Computed values

At the HLE16 level, the (11-20) surface of InAlAsSb (space group P3m1) (8.6 Å film) shows an ionization potential of 6.1 eV.

At the HSE06 level, YPd₂Sn (space group P6₃/mmc, no. 194) shows a D(E) averaged from about 0.4 eV below to about 0.4 eV above E_F of 0.380 states/eV per atom.

According to r2SCAN, VWRu (space group P4/nmm, no. 129) has an a of 3.047 Å, a c lattice constant of 9.281 Å, a crystal density of 12.94 g/cm³, an average distance from each atom to its closest neighbor of 2.575 Å and a minimum interatomic distance of 2.529 Å.

According to r2SCAN, Y₂SnTe₄ (space group C2/m, no. 12) (remark: doubtful) has a m_e* of 0.30 m₀.

According to vdW-DF3-opt1, Cu substituting for Pd in Mg₄Pd₃ (space group R3̄, no. 148) (substitution level 1/12) (remark: doubtful) has a D(E) averaged from about 0.4 eV below to about 0.4 eV above E_F of 0.376 states/eV per atom.

According to HSE06, TiPdIn (space group P63/mmc) (remark: doubtful: it includes the strain energy of another functional's geometry) has a ΔH_f of -0.5 eV per atom.

At the r2SCAN level, the (101̄0) surface plane of K₂Mg₂Si₂O₇ (space group P3̄1m, no. 162) (thickness t = 13.2 Å) shows an electron affinity of 0.4 eV.

At the LDA level, the (10-10) surface of CoAg2Cu3 (space group P-3m1) (9.2 Å film) (remark: doubtful) shows a WF of 4.9 eV.